First-principles data

Task: estimate the r2SCAN+rVV10 result for CoCp(CO)2 adsorbed on 4H-SiC(0001), with one OH on each top Si atom (non-dissociative adsorption, θ = 1.02 nm⁻²) (remark: an idealized termination).
Answer: shortest adsorbate-surface H(ads)···O(surf) contact (non-bonded) 2.35 Å, largest Co-C bond length change upon adsorption 0.023 Å and largest change in d(C–C) from the free to the adsorbed molecule 0.013 Å